Relaxed structures from a DFT study of a Si vacancy near the interface of Si2N2O on Si(001)

They can include metastable forms and reference structures, such as a clean host or a free molecule. Learned potentials proposed many of the starting structures, and made any amorphous part.

A periodic cell (H8N50O25Si160, charge +1, net moment 1 μB), relaxed in r2SCAN:
243
Lattice="11.5491 0 0 0 11.5491 0 -0.0578 0.2343 28.0609" pbc="T T T"
O 7.327 7.45 0.1
N 11.319 0.227 0.165
N 3.49 3.335 0.341
Si 9.483 3.909 0.707
Si 6.522 11.485 0.654
Si 5.862 7.63 0.847
Si 1.378 0.34 0.884
Si 5.087 3.7 0.912
Si 1.378 7.775 0.888
Si 9.696 0.102 0.986
Si 10.486 7.809 0.992
Si 2.068 4.031 1.121
Si 1.912 9.813 2.039
Si 5.813 1.816 2.106
Si 9.633 5.87 2.083
Si 5.963 9.644 2.094
Si 5.584 5.713 2.186
Si 9.534 2.071 2.257
Si 9.769 9.677 2.258
Si 1.684 2.097 2.411
Si 1.941 5.989 2.357
Si 7.654 5.823 3.448
Si 3.915 9.765 3.39
Si 3.821 1.931 3.499
Si 7.632 1.998 3.594
Si 11.495 5.785 3.598
Si 7.795 9.623 3.57
Si 0.112 9.756 3.62
Si 11.378 2.055 3.748
Si 3.84 5.934 3.702
Si 3.863 0.056 4.901
Si 3.868 3.895 4.9
Si 7.697 3.95 4.911
Si 7.712 7.711 4.927
Si 0.02 7.774 4.929
Si 3.901 7.901 4.936
Si 7.726 11.589 4.918
Si -0.002 0.087 5.021
Si 11.515 3.963 5.062
Si 1.964 0.086 6.311
Si 5.796 0.076 6.277
Si 9.614 0.059 6.343
Si 1.966 3.91 6.3
Si 9.58 3.949 6.35
Si 5.788 3.955 6.29
Si 1.96 7.797 6.295
Si 5.81 7.811 6.331
Si 9.642 7.761 6.312
Si 5.822 2.019 7.646
Si 1.994 5.845 7.649
Si 1.974 2.007 7.676
Si 9.639 2.008 7.682
Si 5.803 5.861 7.699
Si 9.65 5.854 7.714
Si 1.949 9.715 7.677
Si 5.818 9.741 7.694
Si 9.634 9.692 7.702
Si 0.037 2.01 9.022
Si 3.904 2.036 9.021
Si 0.068 5.816 9.025
Si 0.037 9.714 9.048
Si 3.883 9.736 9.046
Si 7.732 2.012 9.052
Si 3.879 5.84 9.067
Si 7.742 5.855 9.094
Si 7.726 9.744 9.084
Si 0.054 0.112 10.404
Si 3.899 0.143 10.399
Si 0.071 3.902 10.432
Si 0.076 7.751 10.357
Si 3.889 7.792 10.382
Si 7.76 7.811 10.422
Si 7.774 0.127 10.463
Si 3.882 3.91 10.457
Si 7.775 3.899 10.464
Si 5.809 7.735 11.739
Si 1.974 7.803 11.749
Si 9.731 7.808 11.735
Si 5.813 0.14 11.783
Si 9.728 0.117 11.826
Si 1.982 0.19 11.771
Si 5.826 3.899 11.804
Si 9.729 3.868 11.843
Si 1.96 3.899 11.866
Si 5.846 9.7 13.009
Si 1.946 9.792 13.03
Si 5.82 5.824 13.139
Si 1.975 5.893 13.132
Si 9.638 5.877 13.06
Si 9.878 9.724 13.14
Si 1.947 2 13.342
Si 5.875 2.011 13.255
Si 9.849 1.959 13.321
Si 7.816 9.541 14.245
Si 3.859 9.674 14.325
Si -0.009 6.05 14.392
Si 3.906 5.816 14.518
Si 7.756 5.77 14.484
Si 7.866 1.933 14.573
Si 0.262 10.066 14.637
Si 3.912 2.077 14.682
Si 0.15 2.003 14.969
Si 7.971 11.365 15.629
Si 4.386 11.503 15.618
Si 3.809 7.807 15.73
Si 0.006 8.043 15.668
Si 0.005 4.247 15.831
Si 7.664 7.732 15.751
Si 7.862 3.891 15.924
Si 3.827 4.034 16.111
Si 0.462 0.169 16.903
Si 9.604 8.253 16.949
Si 6.094 10.621 16.918
Si 1.867 7.829 17.128
Si 5.695 8.129 17.062
Si 5.907 3.671 17.207
Si 9.752 4.428 17.333
Si 1.755 4.665 17.321
Si 9.615 11.131 17.364
N 1.823 9.3 17.93
O 9.202 1.044 18.046
N 1.666 6.279 18.029
N 9.111 9.593 18.113
N 6.059 2.175 18.205
N 1.535 0.733 18.293
H 10.072 3.357 18.303
O 5.301 7.226 18.407
O 1.335 3.585 18.481
Si 9.734 6.571 18.474
N 6.275 4.668 18.624
Si 6.097 0.498 18.713
N 8.207 7.15 19.059
Si 1.497 2.204 19.297
Si 3.115 0.281 19.422
Si 5.436 5.933 19.412
Si 8.752 1.466 19.532
Si 6.559 3.225 19.497
Si 8.25 8.832 19.499
N 4.731 11.203 19.479
Si 1.546 9.406 19.571
N 3.172 1.987 19.726
Si 1.069 6.542 19.687
N 10.962 6.999 19.662
N 7.402 0.478 19.888
N 4.027 5.082 19.933
H 7.827 6.646 19.856
O 6.749 9.386 19.881
N 8.149 3.017 20.003
O -0.026 9.617 19.978
N 2.021 7.896 20.335
N 2.348 10.672 20.443
O 10.012 1.135 20.486
Si 3.961 3.306 20.515
O 5.541 2.985 20.749
Si 10.783 8.375 20.72
Si 5.409 9.998 20.67
N 1.282 5.297 20.782
O 6.197 6.436 20.816
N 0.672 2.483 20.88
N 9.157 8.743 20.965
Si 2.953 5.403 21.22
N 4.659 8.56 21.364
Si 7.401 0.3 21.601
Si 10.747 2.054 21.61
Si 8.326 3.244 21.724
Si 1.252 3.869 21.741
O 9.935 3.477 21.827
N 2.971 3.774 21.787
Si 3.01 8.091 21.758
N 5.918 11.101 21.927
Si 5.84 7.436 22.083
Si 2.327 10.791 22.139
H 7.543 4.39 22.167
O 11.475 8.201 22.179
N 8.618 10.945 22.352
N 7.946 1.734 22.505
N 3.029 6.537 22.479
Si 8.614 9.262 22.501
O 3.521 0.191 22.588
N 7.086 8.466 22.737
O 0.996 11.414 22.775
N 2.531 9.275 22.882
Si 5.021 0.302 23.155
N 10.679 1.395 23.224
N 5.105 2.008 23.339
Si 9.062 0.686 23.415
H 6.001 2.473 23.402
N 0.75 4.229 23.41
N 5.341 6.374 23.453
H 6.664 8.843 23.587
Si 11.061 8.073 23.739
Si 0.758 1.045 23.867
N 2.149 2.084 23.943
O 7.916 6.061 23.854
N 10.501 6.494 23.929
N 9.68 9.108 23.925
Si 3.738 5.947 23.968
Si 3.828 2.583 24.266
N 3.441 4.285 24.378
Si 11.284 5.094 24.408
Si 1.842 3.642 24.631
Si 6.493 5.964 24.597
Si 2.184 9.368 24.557
Si 9.178 5.936 24.815
N 0.871 8.225 24.803
N 5.314 11.347 24.759
H 1.813 10.715 24.876
N 8.472 11.546 24.921
N 9.841 4.346 25.009
H 5.165 10.397 25.073
O 6.521 4.462 25.214
Si 9.164 10.018 25.295
O 0.532 0.67 25.433
N 3.182 6.753 25.394
O 3.453 9.266 25.645
Si 1.487 6.991 25.849
O 6.398 7.102 25.768
N 4.103 2.075 25.943
N 0.633 5.545 25.859
Si 5.386 0.96 26.028
N 6.836 1.944 26.124
O 8.037 9.182 26.13
O 8.886 6.675 26.236
N 9.773 1.727 26.32
N 1.608 3.243 26.315
O 10.373 10.475 26.297
Si 8.232 0.977 26.37
Si 9.741 3.423 26.436
Si 10.952 0.46 26.538
Si 6.852 3.614 26.584
Si 7.664 7.688 26.6
Si 3.539 7.942 26.605
Si 2.924 2.439 27.12
Si 0.776 4.428 27.235
N 8.348 3.866 27.361
N 1.975 7.695 27.361
O 5.445 11.641 27.424
O 5.77 4.234 27.573
H 10.01 8.175 27.645
N 10.771 3.977 27.684
O 4.691 8.042 27.709
O 2.394 1.022 27.777
N 8.128 0.295 28.014

A periodic cell (H8N50O25Si160, charge +1, net moment 1 μB), relaxed in r2SCAN:
243
Lattice="11.5491 0 0 0 11.5491 0 -0.0578 0.2343 28.0609" pbc="T T T"
O 7.352 7.469 0.109
N 11.325 0.23 0.168
N 3.497 3.335 0.362
Si 9.486 3.91 0.713
Si 6.535 11.483 0.661
Si 1.378 0.339 0.889
Si 5.097 3.701 0.916
Si 5.885 7.635 0.856
Si 1.373 7.777 0.901
Si 9.7 0.101 0.981
Si 10.483 7.81 0.991
Si 2.073 4.029 1.137
Si 1.902 9.814 2.042
Si 5.813 1.811 2.103
Si 9.626 5.871 2.076
Si 5.964 9.646 2.096
Si 5.586 5.713 2.182
Si 9.528 2.066 2.252
Si 9.762 9.677 2.251
Si 1.675 2.093 2.413
Si 1.93 5.988 2.363
Si 7.648 5.818 3.441
Si 3.905 9.761 3.378
Si 3.812 1.92 3.486
Si 7.625 1.991 3.589
Si 11.48 5.78 3.594
Si 7.79 9.621 3.566
Si 0.098 9.752 3.616
Si 11.364 2.046 3.743
Si 3.833 5.93 3.691
Si 3.841 0.048 4.887
Si 3.844 3.885 4.876
Si 7.679 3.943 4.895
Si 7.692 7.705 4.911
Si -0.005 7.768 4.916
Si 3.877 7.898 4.917
Si 7.707 11.582 4.91
Si 11.522 0.079 5.014
Si 11.488 3.954 5.05
Si 1.938 0.074 6.295
Si 5.77 0.064 6.258
Si 1.94 3.899 6.276
Si 5.759 3.943 6.257
Si 9.552 3.94 6.337
Si 1.935 7.789 6.272
Si 5.782 7.806 6.301
Si 9.615 7.754 6.295
Si 9.588 11.598 6.333
Si 5.781 2.011 7.614
Si 1.955 5.834 7.617
Si 1.939 1.998 7.653
Si 9.599 1.998 7.665
Si 9.608 5.847 7.693
Si 5.755 5.85 7.65
Si 1.914 9.701 7.656
Si 5.778 9.726 7.667
Si 9.594 9.678 7.685
Si -0.002 2.002 8.996
Si 3.867 2.027 8.993
Si 7.681 2.004 9.019
Si 0.029 5.807 8.992
Si 3.839 5.828 9.022
Si 7.678 5.844 9.04
Si -0.002 9.694 9.023
Si 3.845 9.717 9.021
Si 7.677 9.722 9.056
Si 0.029 7.732 10.333
Si 3.842 7.766 10.345
Si 0.004 0.097 10.364
Si 3.859 0.129 10.363
Si 7.689 0.111 10.417
Si 0.023 3.898 10.399
Si 3.837 3.908 10.415
Si 7.698 3.901 10.412
Si 7.676 7.781 10.381
Si 9.647 0.099 11.744
Si 1.937 0.176 11.719
Si 5.741 7.717 11.72
Si 9.648 7.739 11.666
Si 1.935 7.766 11.715
Si 5.749 0.127 11.774
Si 1.919 3.903 11.82
Si 5.766 3.896 11.77
Si 9.648 3.895 11.768
Si 5.728 9.679 12.998
Si 9.674 9.669 13
Si 1.921 9.768 12.959
Si 5.774 5.807 13.12
Si 1.941 5.871 13.125
Si 9.594 5.856 13.064
Si 5.773 2.02 13.225
Si 9.685 1.971 13.184
Si 1.915 1.994 13.265
Si 7.696 9.528 14.233
Si 11.51 5.989 14.396
Si 3.77 9.666 14.357
Si 0.078 9.857 14.372
Si 7.764 1.966 14.531
Si 3.876 5.78 14.511
Si 7.701 5.767 14.477
Si 0.005 2.068 14.717
Si 3.84 2.063 14.685
Si 7.728 11.391 15.57
Si 3.789 7.768 15.721
Si 0 7.981 15.683
Si 4.214 11.5 15.704
Si 7.625 7.729 15.754
Si 7.824 3.896 15.927
Si -0.008 4.193 15.861
Si 11.407 11.563 16
Si 3.808 4.008 16.122
Si 9.583 8.225 16.93
Si 5.951 10.635 16.973
Si 1.881 7.757 17.144
Si 5.659 8.134 17.073
Si 5.894 3.673 17.245
Si 9.733 4.416 17.338
Si 9.392 11.121 17.257
Si 1.769 4.593 17.366
O 9.242 1.017 18.029
N 1.662 6.219 18.039
N 1.96 9.202 17.957
N 9.085 9.589 18.061
N 6.083 2.199 18.26
H 10.07 3.34 18.29
O 5.308 7.249 18.431
N 1.825 0.741 18.51
Si 9.764 6.573 18.491
O 1.419 3.54 18.552
N 6.299 4.697 18.631
Si 6.129 0.522 18.765
N 8.241 7.157 19.075
Si 1.675 2.188 19.421
Si 5.472 5.963 19.444
Si 3.191 0.321 19.536
Si 8.824 1.472 19.527
Si 6.627 3.269 19.523
Si 8.273 8.842 19.502
N 4.802 11.203 19.529
Si 1.644 9.404 19.589
Si 1.104 6.525 19.711
N 10.999 7.003 19.665
N 7.469 0.49 19.894
N 3.346 2.033 19.934
H 7.867 6.665 19.884
O 6.784 9.393 19.901
O 0.057 9.614 19.948
N 8.225 3.031 19.989
N 4.079 5.126 19.995
N 2.07 7.874 20.364
O 10.098 1.168 20.467
N 2.485 10.602 20.518
Si 4.081 3.375 20.648
Si 10.842 8.399 20.71
Si 5.45 10.012 20.709
O 5.684 3.114 20.843
N 1.319 5.297 20.821
O 6.261 6.468 20.831
N 9.215 8.785 20.944
N 0.782 2.484 20.97
Si 2.984 5.454 21.261
N 4.703 8.573 21.407
Si 7.454 0.324 21.612
Si 10.826 2.067 21.616
Si 8.403 3.263 21.717
O 10.012 3.49 21.822
Si 1.329 3.882 21.806
Si 3.047 8.111 21.799
N 3.049 3.854 21.882
N 5.977 11.123 21.958
Si 5.885 7.451 22.107
H 7.651 4.429 22.157
O -0.042 8.217 22.182
Si 2.384 10.778 22.193
N 8.678 10.968 22.348
N 8.005 1.759 22.503
N 3.046 6.569 22.532
Si 8.667 9.285 22.49
N 7.144 8.48 22.74
O 3.568 11.727 22.669
O 1.046 11.422 22.797
N 2.567 9.271 22.944
Si 5.077 0.311 23.19
N 10.727 1.408 23.231
Si 9.115 0.706 23.417
N 5.146 2.02 23.369
H 6.035 2.5 23.41
N 0.796 4.252 23.458
N 5.371 6.384 23.469
H 6.738 8.858 23.599
Si 11.093 8.08 23.744
Si 0.802 1.06 23.878
O 7.941 6.071 23.867
N 10.53 6.501 23.938
N 9.718 9.121 23.922
N 2.189 2.104 23.966
Si 3.766 5.963 24.001
Si 3.864 2.598 24.292
N 3.485 4.302 24.446
Si 11.314 5.107 24.437
Si 6.52 5.966 24.611
Si 2.197 9.374 24.604
Si 1.881 3.655 24.671
Si 9.205 5.947 24.824
N 0.884 8.229 24.833
N 5.367 11.347 24.791
H 1.804 10.714 24.92
N 8.503 11.557 24.915
N 9.866 4.356 25.022
H 5.182 10.4 25.101
O 6.547 4.461 25.22
Si 9.191 10.027 25.29
O 0.557 0.695 25.447
N 3.202 6.772 25.423
O 3.463 9.291 25.697
O 6.423 7.099 25.787
N 0.646 5.558 25.898
Si 1.504 6.999 25.875
N 4.121 2.072 25.968
Si 5.403 0.96 26.052
N 6.85 1.945 26.14
O 8.063 9.187 26.122
O 8.912 6.684 26.246
N 9.785 1.734 26.326
N 1.621 3.245 26.343
O 10.397 10.484 26.295
Si 8.248 0.978 26.367
Si 9.755 3.43 26.444
Si 10.969 0.471 26.538
Si 6.866 3.614 26.591
Si 7.69 7.697 26.607
Si 3.552 7.955 26.635
Si 2.937 2.436 27.14
Si 0.785 4.43 27.258
N 8.36 3.873 27.367
N 1.988 7.703 27.387
O 5.448 11.64 27.445
O 5.777 4.233 27.576
H 10.019 8.186 27.642
N 10.781 3.975 27.701
O 4.71 8.046 27.728
O 2.406 1.018 27.793
N 8.137 0.289 28.011

A periodic cell (H8N50O25Si160, charge +2), relaxed in r2SCAN:
243
Lattice="11.5491 0 0 0 11.5491 0 -0.0578 0.2343 28.0609" pbc="T T T"
O 7.351 7.456 0.105
N 11.32 0.243 0.175
N 3.494 3.337 0.357
Si 9.482 3.917 0.71
Si 6.534 11.486 0.672
Si 1.378 0.339 0.897
Si 5.095 3.704 0.917
Si 5.888 7.627 0.865
Si 1.359 7.772 0.908
Si 9.694 0.108 0.989
Si 10.473 7.815 0.988
Si 2.069 4.032 1.135
Si 1.899 9.815 2.035
Si 5.814 1.819 2.102
Si 9.621 5.877 2.072
Si 5.964 9.646 2.093
Si 9.523 2.076 2.249
Si 5.583 5.712 2.186
Si 9.758 9.683 2.249
Si 1.673 2.099 2.413
Si 1.923 5.988 2.364
Si 7.645 5.826 3.44
Si 3.903 9.772 3.37
Si 3.811 1.936 3.485
Si 7.622 2.007 3.589
Si 11.473 5.788 3.592
Si 7.788 9.632 3.564
Si 0.096 9.761 3.61
Si 11.359 2.06 3.739
Si 3.828 5.941 3.688
Si 7.705 0.048 4.903
Si 3.838 0.061 4.878
Si 3.843 3.901 4.875
Si 7.676 3.956 4.895
Si 7.691 7.717 4.902
Si -0.009 7.78 4.908
Si 3.874 7.913 4.907
Si 11.519 0.091 5.003
Si 11.482 3.965 5.046
Si 5.767 0.085 6.249
Si 1.934 0.092 6.284
Si 9.587 0.066 6.324
Si 1.935 3.918 6.268
Si 5.756 3.968 6.26
Si 9.549 3.959 6.333
Si 1.932 7.809 6.26
Si 5.781 7.828 6.288
Si 9.613 7.772 6.286
Si 1.936 2.017 7.64
Si 5.778 2.032 7.607
Si 1.953 5.855 7.604
Si 5.757 5.883 7.644
Si 1.911 9.72 7.645
Si 9.593 2.017 7.655
Si 9.601 5.868 7.681
Si 5.779 9.746 7.652
Si 9.591 9.697 7.674
Si -0.006 2.025 8.98
Si 3.859 2.046 8.985
Si 7.678 2.032 9.011
Si 0.023 5.845 8.973
Si 3.834 5.867 9.007
Si 7.683 5.889 9.038
Si -0.005 9.717 9.008
Si 3.846 9.739 9.003
Si 7.675 9.749 9.043
Si 0.004 0.12 10.349
Si 3.862 0.143 10.35
Si 0.022 7.76 10.33
Si 3.833 7.799 10.338
Si 7.684 0.137 10.401
Si 0.012 3.931 10.371
Si 3.849 3.942 10.387
Si 7.671 3.938 10.395
Si 7.69 7.822 10.386
Si 9.644 0.125 11.718
Si 1.938 0.176 11.698
Si 9.631 3.979 11.727
Si 5.743 7.741 11.693
Si 1.923 7.827 11.71
Si 9.667 7.83 11.689
Si 5.752 0.14 11.76
Si 5.751 3.906 11.78
Si 1.916 3.984 11.766
Si 5.735 9.686 12.968
Si 1.88 9.802 13.016
Si 9.647 2.022 13.115
Si 5.756 5.834 13.104
Si 1.936 5.927 13.113
Si 9.588 5.921 13.058
Si 9.758 9.755 13.073
Si 1.977 2.044 13.173
Si 5.746 2.023 13.238
Si 7.713 9.503 14.183
Si 3.81 9.694 14.312
Si 0.026 2.361 14.401
Si 11.503 6.121 14.371
Si 7.762 1.99 14.522
Si 3.864 5.819 14.503
Si 7.682 5.779 14.455
Si 0.11 10.118 14.52
Si 3.815 2.039 14.696
Si 7.608 11.371 15.486
Si 7.581 7.732 15.734
Si 3.762 7.815 15.717
Si 11.513 8.13 15.703
Si 0.015 4.285 15.832
Si 3.841 11.466 15.834
Si 7.821 3.909 15.914
Si 3.817 4.03 16.089
Si 9.518 8.173 16.932
Si 5.846 10.669 16.918
Si 1.838 7.845 17.084
Si 5.63 8.148 17.067
Si 5.893 3.668 17.232
Si 9.744 4.388 17.312
Si 1.813 4.654 17.327
Si 1.951 11.042 17.26
Si 8.843 10.989 17.369
O 9.268 0.873 18.01
N 1.682 6.302 18.035
N 1.905 9.442 17.983
N 8.946 9.482 18.133
N 6.084 2.174 18.247
H 10.099 3.27 18.218
O 5.312 7.243 18.431
N 1.888 0.651 18.534
O 1.462 3.498 18.455
Si 9.765 6.525 18.496
N 6.303 4.676 18.633
Si 6.122 0.493 18.755
N 8.241 7.031 19.142
Si 1.694 2.202 19.39
Si 5.491 5.958 19.44
Si 8.844 1.429 19.504
Si 6.636 3.241 19.503
Si 8.22 8.704 19.585
N 4.825 11.187 19.605
Si 3.281 0.325 19.709
Si 1.107 6.537 19.699
N 11.004 7.004 19.663
Si 1.598 9.444 19.703
N 7.485 0.446 19.873
N 3.344 2.033 19.908
N 8.24 2.989 19.952
N 4.097 5.109 19.994
H 7.935 6.504 19.956
O 6.766 9.335 19.952
O 0.006 9.609 19.985
N 2.074 7.909 20.344
O 10.132 1.139 20.425
Si 4.1 3.38 20.648
N 2.446 10.64 20.592
Si 10.815 8.361 20.746
O 5.69 3.067 20.823
N 1.338 5.284 20.777
O 6.243 6.468 20.845
Si 5.478 9.984 20.779
N 0.794 2.466 20.911
N 9.186 8.697 21
Si 2.994 5.44 21.254
N 4.691 8.569 21.443
Si 7.484 0.303 21.604
Si 10.84 2.042 21.589
Si 8.427 3.242 21.682
O 10.037 3.472 21.765
Si 1.328 3.871 21.786
Si 3.045 8.109 21.825
N 3.047 3.837 21.866
N 6.009 11.121 21.988
H 7.676 4.418 22.102
Si 5.876 7.435 22.135
O -0.025 8.213 22.197
Si 2.393 10.773 22.28
N 8.712 10.948 22.334
N 8.034 1.744 22.474
N 3.032 6.557 22.52
Si 8.656 9.266 22.532
O 3.6 11.735 22.65
N 7.12 8.484 22.772
O 1.051 11.412 22.849
N 2.575 9.256 22.988
Si 5.103 0.324 23.214
N 10.739 1.408 23.209
Si 9.131 0.693 23.415
N 5.148 2.033 23.373
N 0.786 4.233 23.423
H 6.033 2.516 23.46
N 5.359 6.37 23.473
H 6.713 8.849 23.635
Si 11.088 8.068 23.762
Si 0.8 1.074 23.902
O 7.929 6.053 23.851
N 10.521 6.489 23.917
N 9.715 9.107 23.943
N 2.186 2.11 23.958
Si 3.756 5.959 24.007
Si 3.858 2.599 24.308
N 3.471 4.303 24.436
Si 11.302 5.089 24.409
Si 6.515 5.955 24.616
Si 1.867 3.666 24.676
Si 2.184 9.359 24.654
Si 9.195 5.937 24.809
N 5.361 11.349 24.806
N 0.87 8.215 24.852
H 1.785 10.702 24.95
N 8.504 11.554 24.904
N 9.856 4.345 25.001
H 5.183 10.401 25.114
O 6.535 4.451 25.214
Si 9.19 10.027 25.307
N 3.199 6.78 25.413
O 0.552 0.703 25.458
O 3.448 9.29 25.738
O 6.424 7.099 25.777
N 0.67 5.516 25.85
Si 1.503 6.974 25.878
N 4.116 2.073 25.971
Si 5.399 0.962 26.072
N 6.846 1.944 26.134
O 8.055 9.189 26.125
O 8.912 6.685 26.225
N 9.78 1.736 26.313
N 1.616 3.226 26.34
O 10.398 10.491 26.299
Si 8.244 0.979 26.37
Si 9.746 3.432 26.437
Si 10.964 0.48 26.554
Si 6.859 3.613 26.594
Si 7.69 7.693 26.607
Si 3.543 7.939 26.656
Si 2.933 2.431 27.15
Si 0.784 4.415 27.253
N 8.354 3.879 27.357
N 1.98 7.664 27.393
O 5.44 11.644 27.457
O 5.768 4.236 27.57
H 10.013 8.187 27.636
N 10.772 3.988 27.684
O 4.71 8.023 27.734
O 2.406 1.01 27.794
N 8.134 0.293 28.007

A periodic cell (H8N50O25Si160, charge +4), relaxed in r2SCAN:
243
Lattice="11.5491 0 0 0 11.5491 0 -0.0578 0.2343 28.0609" pbc="T T T"
O 7.325 7.449 0.1
N 11.313 0.226 0.168
N 3.473 3.335 0.346
Si 6.525 11.483 0.636
Si 9.474 3.908 0.689
Si 5.86 7.629 0.832
Si 1.371 0.338 0.875
Si 5.067 3.691 0.908
Si 1.374 7.77 0.874
Si 9.695 0.101 0.975
Si 10.478 7.805 0.987
Si 2.051 4.036 1.111
Si 1.909 9.803 2.048
Si 5.797 1.806 2.136
Si 9.63 5.864 2.09
Si 5.951 9.641 2.109
Si 5.593 5.709 2.198
Si 9.53 2.077 2.264
Si 9.771 9.668 2.265
Si 1.686 2.096 2.421
Si 1.937 5.987 2.363
Si 3.908 9.766 3.39
Si 3.811 1.921 3.512
Si 7.657 5.815 3.452
Si 7.628 1.992 3.598
Si 11.489 5.786 3.599
Si 7.791 9.63 3.565
Si 0.112 9.758 3.622
Si 11.373 2.05 3.749
Si 3.84 5.925 3.699
Si 3.868 0.046 4.919
Si 3.867 3.888 4.916
Si 7.695 3.946 4.926
Si 7.719 7.706 4.929
Si 0.022 7.768 4.933
Si 3.903 7.895 4.94
Si 7.73 11.581 4.933
Si 0.008 0.083 5.031
Si 11.519 3.961 5.067
Si 1.967 0.087 6.321
Si 5.799 0.077 6.289
Si 9.62 0.061 6.347
Si 1.964 3.903 6.309
Si 5.788 3.944 6.303
Si 1.962 7.793 6.293
Si 5.813 7.813 6.328
Si 9.646 7.764 6.312
Si 9.582 3.941 6.354
Si 1.998 5.842 7.649
Si 1.983 2.001 7.689
Si 5.831 2.011 7.666
Si 9.65 2.001 7.69
Si 5.813 5.862 7.697
Si 9.658 5.852 7.709
Si 1.965 9.708 7.678
Si 5.834 9.737 7.698
Si 9.649 9.69 7.702
Si 0.044 2.009 9.031
Si 3.91 2.037 9.034
Si 0.073 5.812 9.021
Si 0.049 9.712 9.044
Si 3.894 9.739 9.046
Si 7.749 2.007 9.063
Si 3.884 5.842 9.062
Si 7.75 5.851 9.09
Si 7.742 9.742 9.085
Si 0.091 7.747 10.348
Si 0.075 0.101 10.407
Si 3.92 0.137 10.404
Si 0.077 3.903 10.432
Si 3.905 7.794 10.375
Si 7.78 7.807 10.419
Si 7.8 0.115 10.474
Si 3.891 3.918 10.455
Si 7.786 3.902 10.465
Si 5.824 7.732 11.731
Si 1.985 7.809 11.741
Si 9.755 7.804 11.735
Si 5.837 0.139 11.783
Si 9.76 0.11 11.839
Si 1.999 0.201 11.77
Si 5.835 3.899 11.799
Si 9.739 3.868 11.847
Si 1.966 3.909 11.863
Si 5.876 9.693 13.001
Si 1.968 9.796 13.025
Si 5.833 5.825 13.132
Si 1.989 5.905 13.125
Si 9.643 5.877 13.07
Si 5.886 2.015 13.248
Si 9.912 9.693 13.167
Si 1.96 2.011 13.335
Si 9.854 1.96 13.32
Si 7.842 9.537 14.258
Si 3.886 9.687 14.311
Si 0.016 6.073 14.402
Si 3.916 5.798 14.51
Si 7.762 5.761 14.491
Si 7.87 1.937 14.57
Si 3.923 2.082 14.674
Si 0.343 10.143 14.682
Si 0.152 2.037 14.948
Si 11.469 8.107 15.624
Si 7.964 11.373 15.628
Si 4.422 11.513 15.607
Si 3.847 7.805 15.688
Si 0 4.263 15.833
Si 7.651 7.717 15.756
Si 7.859 3.885 15.928
Si 3.838 4.029 16.108
Si 0.428 0.265 16.894
Si 6.098 10.622 16.938
Si 9.589 8.292 16.964
Si 5.698 8.135 17.088
Si 5.91 3.671 17.22
Si 1.98 7.797 17.169
Si 9.742 4.437 17.327
Si 1.769 4.646 17.31
Si 9.598 11.165 17.365
N 1.806 9.261 17.912
O 9.194 1.071 18.045
N 1.668 6.279 18.007
N 9.109 9.616 18.111
N 6.06 2.18 18.209
N 1.509 0.749 18.27
H 10.082 3.39 18.313
O 5.277 7.224 18.408
O 1.329 3.589 18.473
Si 9.723 6.569 18.476
N 6.275 4.674 18.625
Si 6.099 0.509 18.728
N 8.198 7.17 19.034
Si 1.484 2.208 19.297
Si 3.124 0.288 19.433
Si 5.428 5.93 19.42
Si 8.749 1.477 19.542
Si 6.56 3.232 19.506
Si 8.242 8.847 19.503
N 4.73 11.204 19.479
N 10.956 7.002 19.643
Si 1.53 9.402 19.57
N 3.163 1.99 19.711
Si 1.06 6.542 19.694
H 7.803 6.662 19.824
N 7.404 0.481 19.89
N 4.016 5.081 19.925
O 6.74 9.391 19.863
O 11.506 9.611 19.948
N 8.149 3.028 20.009
N 2.017 7.895 20.324
N 2.333 10.673 20.421
O 10.014 1.133 20.482
Si 3.955 3.305 20.512
O 5.533 2.985 20.748
Si 10.773 8.38 20.717
Si 5.409 9.994 20.677
N 1.275 5.294 20.773
O 6.201 6.437 20.81
N 0.666 2.482 20.873
N 9.148 8.74 20.962
Si 2.947 5.4 21.22
N 4.657 8.554 21.355
Si 7.402 0.3 21.606
Si 10.744 2.051 21.611
Si 8.328 3.249 21.736
Si 1.244 3.864 21.739
O 9.939 3.477 21.829
N 2.963 3.771 21.782
Si 3.011 8.088 21.757
N 5.92 11.098 21.925
Si 5.839 7.431 22.084
Si 2.322 10.792 22.128
H 7.542 4.393 22.179
O 11.472 8.202 22.167
N 8.62 10.942 22.349
O 3.521 0.197 22.549
N 7.949 1.732 22.505
N 3.021 6.535 22.475
Si 8.608 9.261 22.504
N 7.078 8.471 22.731
O 0.993 11.414 22.763
N 2.53 9.278 22.871
Si 5.013 0.301 23.147
N 10.68 1.392 23.225
N 5.105 2.005 23.337
Si 9.066 0.682 23.412
H 6.002 2.47 23.394
N 0.745 4.225 23.405
N 5.335 6.372 23.449
H 6.643 8.869 23.567
Si 11.059 8.071 23.732
Si 0.759 1.039 23.862
N 2.15 2.078 23.939
O 7.908 6.063 23.855
N 10.496 6.492 23.919
N 9.679 9.104 23.924
Si 3.733 5.944 23.965
Si 3.828 2.583 24.26
N 3.437 4.283 24.372
Si 11.277 5.092 24.399
Si 2.184 9.37 24.548
Si 1.84 3.636 24.619
Si 6.485 5.964 24.597
Si 9.173 5.939 24.81
N 0.871 8.227 24.794
N 5.296 11.341 24.753
H 1.823 10.721 24.864
N 8.473 11.539 24.918
N 9.834 4.345 25.004
H 5.14 10.39 25.066
O 6.508 4.463 25.219
Si 9.164 10.01 25.295
O 0.533 0.665 25.432
N 3.175 6.746 25.393
O 3.451 9.262 25.641
Si 1.48 6.992 25.839
O 6.389 7.1 25.772
N 4.101 2.077 25.941
N 0.621 5.548 25.856
Si 5.378 0.954 26.017
N 6.832 1.935 26.124
O 8.036 9.182 26.136
O 8.883 6.674 26.235
N 9.769 1.723 26.325
N 1.601 3.243 26.309
O 10.367 10.472 26.308
Si 8.23 0.972 26.353
Si 9.736 3.421 26.425
Si 10.948 0.456 26.526
Si 6.846 3.606 26.576
Si 7.66 7.686 26.593
Si 3.536 7.937 26.596
Si 2.915 2.438 27.105
Si 0.766 4.43 27.219
N 8.342 3.861 27.357
N 1.969 7.694 27.356
O 5.44 11.641 27.424
O 5.766 4.205 27.585
H 9.995 8.169 27.644
N 10.767 3.97 27.683
O 4.678 8.033 27.715
O 2.393 1.026 27.785
N 8.127 0.292 28.022
